Computed values

Task: estimate the rVV10 result for a sheet of MoTe2 (space group P-6m2) (layer number N = 1).
Answer: IP 5.03 eV
Experimentally, MoTe2 (P63/mmc) has an ionisation energy of 4.9 eV ((0001) face, photoemission).

Task: estimate the DFT-LDA result for a sheet of CaZnAsCl (space group R-3m) (2-layer-thick film).
Answer: IP 4.98 eV

Q: What does HSE12 give for the (010) Pb3SeTe2 surface (space group Pmmn) (film 6.4 angstroms in thickness)?
A: The IP is 4.84 eV.

Q: What does HSE06 hybrid DFT give for the (10-10) Cs3AuO surface (space group P63/mmc) (film 13.4 angstroms in thickness)?
A: The IP is 3.56 eV.

Task: estimate the r2SCAN meta-GGA result for a (10-10) film of CsBr (approximately 13 Å thick, with Rb on the outermost Cs sites).
Answer: IP 5.36 eV

Task: estimate the DFT (PBEsol) result for the (001) Ca2BN2F surface (space group Pnma) (film 14.9 angstroms in thickness).
Answer: IP 4.63 eV

Task: estimate the HSE12 result for the (100) Ruddlesden-Popper Ba2SnO4 surface (space group I4/mmm) (film 6.2 angstroms in thickness).
Answer: IP 4.97 eV

Q: What does HSE06 hybrid DFT give for the (010) CuInS2 surface (space group Pna21) (film 15.5 angstroms in thickness)?
A: The IP is 5.87 eV.
In experiments on CuInS2 (I-42d), the ionisation energy is 5.05 eV.

Task: estimate the DFT (PBEsol) result for a sheet of MgVI4.
Answer: IP 4.53 eV

Q: What does HSEsol give for the (010) CdGe2O5 surface (space group P-1) (film 9.9 angstroms in thickness)?
A: The IP is 7.88 eV.

Task: estimate the r2SCAN meta-GGA result for the (010) ordered Mg0.5Cd0.25Zn0.25O surface (space group Cm) (film 8.3 angstroms in thickness).
Answer: IP 5.75 eV

Q: What does HISS give for the (10-11) α-rhombohedral B surface (film 4.0 angstroms in thickness)?
A: The IP is 5.34 eV.

Q: What does SCAN+rVV10 give for the (10-11) surface of Li2CaAg2As2 (space group R-3m) (7.5 Å film)?
A: The IP is 3.63 eV.

Task: estimate the DFT-LDA result for the (010) ordered Rb0.2Na0.8I surface (space group C2/m) (film 4.6 angstroms in thickness).
Answer: IP 5.70 eV

Task: estimate the r2SCAN meta-GGA result for the (010) Na2TiNi2S4 surface (space group C2/m) (film 3.5 angstroms in thickness).
Answer: IP 4.63 eV

Q: What does r2SCAN meta-GGA give for the (110) NaLi2Sb surface (space group Fm-3m) (film 16.7 angstroms in thickness)?
A: The IP is 3.86 eV.

Task: estimate the HSE06+D3 result for a sheet of ordered In0.5Ga0.5S0.25Se0.75 (space group Pm) (layer number N = 1) (remark: doubtful).
Answer: IP 6.54 eV

Task: estimate the rVV10 result for a sheet of TiSnS3Se (space group Pm) (layer number N = 1) (remark: doubtful).
Answer: IP 6.18 eV

Task: estimate the r2SCAN meta-GGA result for the (100) orthorhombic V2O5 surface (space group Pmmn) (film 7.1 angstroms in thickness).
Answer: IP 8.01 eV

Task: estimate the HSE06 hybrid DFT result for a (100) film of ordered Mg0.25Zn0.75O (approximately 11 Å thick, with Cu on the outermost Zn sites) (remark: doubtful).
Answer: IP 4.91 eV

Q: What does r2SCAN+SOC give for the (010) Sc2InN3 surface (space group Pmmn) (film 9.1 angstroms in thickness)?
A: The IP is 4.03 eV.

Q: What does DFT (PBEsol) give for a sheet of Pb2CdO2I2?
A: The IP is 5.61 eV.

Task: estimate the HSE06 hybrid DFT result for the (100) PbCd4Te5 surface (space group Imm2) (film 6.9 angstroms in thickness).
Answer: IP 5.34 eV

Q: What does mTASK give for the (110) surface of Sr2AuBi (space group Fm-3m) (13.9 Å film)?
A: The IP is 2.67 eV.